First-principles data

compound, symmetry, system, theory, result
Fe2BaP2O8, P-1, -, HSEsol, total magnetic moment per atom 0.62 μ_B/atom
Ge4SSe3, Pm, uniaxial strain ε = -1% along [010], HSE06@PBE, calculated E_g^dir 1.522 eV